La$_{2}$PdAu$_{3}$Ga$_{4}$ (P-4m2, No. 115)
functional: r²SCAN
ρ × λ (worst axis): 59.6 ×10⁻¹⁶ Ω m²

SrAg$_{3}$In$_{9}$ (C2/m, No. 12)
functional: r²SCAN
ρ × λ (worst axis): 19.4 ×10⁻¹⁶ Ω m²

La$_{4}$Rh$_{2}$Ag (Cc, No. 9)
functional: r²SCAN
ρ × λ (worst axis): 45.7 ×10⁻¹⁶ Ω m²

Hf$_{2}$Nb$_{2}$Ru (I4/mmm, No. 139)
functional: r²SCAN
ρ × λ (worst axis): 26.6 ×10⁻¹⁶ Ω m²

Zr$_{3}$C$_{2}$As (P6$_{3}$/mmc, No. 194)
functional: r²SCAN
ρ × λ (worst axis): 53.2 ×10⁻¹⁶ Ω m²

RhPdCu$_{6}$ (P4/mmm, No. 123)
functional: r²SCAN
ρ × λ (worst axis): 9.60 ×10⁻¹⁶ Ω m²

MnTh$_{2}$N$_{3}$ (Immm, No. 71)
functional: r²SCAN
ρ × λ (worst axis): 129 ×10⁻¹⁶ Ω m²

Eu5Pd2 (C2/c)
functional: r²SCAN
ρ × λ (worst axis): 51.4 ×10⁻¹⁶ Ω m²
degree of transport spin polarisation: -29 %

AgSnTeSe (R-3m)
functional: r2SCAN+rVV10
ρ × λ (worst axis): 46.2 ×10⁻¹⁶ Ω m²

Sc$_{8}$PdAu$_{2}$ (C2/m, No. 12)
functional: r²SCAN
ρ × λ (worst axis): 104 ×10⁻¹⁶ Ω m²

CaPd$_{6}$Bi (P4/mmm, No. 123)
functional: r²SCAN
ρ × λ (worst axis): 23.3 ×10⁻¹⁶ Ω m²

SrAu5Al2 (Immm)
functional: r²SCAN
ρ × λ (worst axis): 19.8 ×10⁻¹⁶ Ω m²